When BaHf$_2$O$_6$Sr [R3] (P = 2.5 GPa) is calculated with DD-r2SCANH, the theoretical minimum direct band gap is 7.393 eV.
When AgGaCl4 [I-4] is calculated with DFT (r2SCAN), the min. optical phonon freq. at Γ (imag. as negative) is 32.03 cm⁻¹.
We ran PET-OMat-S (machine-learned potential) on Cu$_3$S$_4$Sb [P$\bar{4}$3m] and found that its min. optical phonon freq. at Γ (imag. as negative) is 67.31 cm⁻¹.
When AlMg$_2$Zn$_3$ [R$\bar{3}$m] is calculated with N12, the average volume per atom is 17 Å³/atom.
We ran DFT-PBEsol on CoIrMo$_2$Ru$_2$Si$_6$ [Fmm2] and found that its average volume per atom is 15 Å³/atom.
When CdRh2Zn [Fm-3m] is calculated with hybrid DFT (HSE06), the min. optical phonon freq. at Γ (imag. as negative) is 162.5 cm⁻¹.
We ran DFT-PBEsol on PSTe [C2/m] (remark: doubtful: the cell is unstable against strain in DFT) and found that its B$_0$ is 29 GPa.
We ran hybrid DFT (HSE06) on AgBiZn [C2/m] and found that its electronic density of states near the Fermi level (within about 0.2 eV) is 0.206 states/eV per atom.
When HfRuC [P-62m] is calculated with DFT (LDA), the electronic density of states near the Fermi level (within about 0.2 eV) is 0.519 states/eV per atom.
When BrCl$_3$K$_2$Pd [Amm2] is calculated with DFT (r2SCAN), the theoretical band-gap energy is 1.6 eV.
When AlMnPdRu [F$\bar{4}$3m] (at the lattice parameters of MnRuNiAl) is calculated with hybrid DFT (HSE06), the electronic density of states near the Fermi level (within about 0.2 eV) is 0.397 states/eV per atom, the degree of spin polarisation around E$_F$ is 52.48 % and the highest spin magnetic moment among all atomic sites is 4.090 Bohr magnetons.
When Bi6S2Se2Te5 [C2/m] is calculated with r2SCAN+D3(BJ), the density ρ is 7.261 g/cm^3, the average nearest-neighbor distance ⟨d$_{NN}$⟩ is 2.926 angstrom, the lattice parameter a is 22.03 angstrom, the b-axis length is 4.248 angstrom, the lattice parameter c is 10.67 angstrom and the lattice angle β of the conventional cell is 104.5 deg.